Simulation summary

one-shot HSE06 on r²SCAN+rVV10 orbitals and geometries predicts that a free-standing (112) film of 8 cation layers cut from tetragonal (P42/nmc) ZrO2 (indexed on a 3.6 × 3.6 × 5.2 Å cell, with 3 NH3 taken up on each face per 37 Å² cell) (remark: not checked against measurements; the bare film is only metastable; it may have no barrier to the lower form; only metastable) has a total-energy change on adsorption per NH3 added to the pristine slab (negative if stabilizing) of -0.853 eV.